DFT results

monoclinic lithium scandium sulfide (LiScS₂) in Pm, monoclinic was studied in r²SCAN, where its enthalpy of formation equals -2.0 eV/atom. ZrPtSn in P-62m was studied in r²SCAN, where its enthalpy of formation equals -0.9 eV/atom. Within r²SCAN, SrGaSn in P-6m2 is found to have an enthalpy of formation of -0.6 eV/atom. hexagonal lead molybdenum fluoride (Pb₃Mo₂F₁₂) in P6̄, hexagonal was studied in GGA-PBEsol, where its enthalpy of formation equals -2.3 eV/atom. tetragonal lanthanum cobalt arsenide (LaCo₂As₂) in P4/nmm, tetragonal was studied in GGA-PBE, where its enthalpy of formation equals -0.8 eV/atom. Within GGA-PBE, monoclinic strontium magnesium rhenium oxide (Sr₂MgReO₆) in C2/m, monoclinic is found to have an enthalpy of formation of -2.5 eV/atom. Pb3Te2Br2 in R-3m was studied in optB86b-vdW, where its enthalpy of formation equals -0.6 eV/atom. CuAl4As3S2 in I-4m2 was studied in r²SCAN+rVV10, where its enthalpy of formation equals -0.7 eV/atom. tetragonal barium lanthanum chromium sulfide (BaLa₂CrS₅) in I4/mcm, tetragonal was studied in GGA-PBE, where its enthalpy of formation equals -1.8 eV/atom. orthorhombic La₂SeS₂ in Pnma, orthorhombic was studied in HSE, where its enthalpy of formation equals -2.4 eV/atom. Within r²SCAN+U, orthorhombic iron gold fluoride (Fe₂AuF₃) in Imm2, orthorhombic is found to have an enthalpy of formation of -1.6 eV/atom. Within r²SCAN+rVV10, orthorhombic cesium iron tin sulfide (CsFeSnS₃) in Fmm2, orthorhombic is found to have an enthalpy of formation of -0.9 eV/atom. LiLu2Pt3 in P63/mmc was studied in r²SCAN, where its enthalpy of formation equals -1.1 eV/atom. Within r²SCAN, rhombohedral KLiN₂O₆ in R3̄, rhombohedral is found to have an enthalpy of formation of -1.0 eV/atom. tetragonal CoNbBC in P4/nmm, tetragonal was studied in GGA-PBE, where its enthalpy of formation equals -0.3 eV/atom. tetragonal Al₃BN₄ in I4̄2m, tetragonal was studied in r²SCAN, where its enthalpy of formation equals -1.4 eV/atom.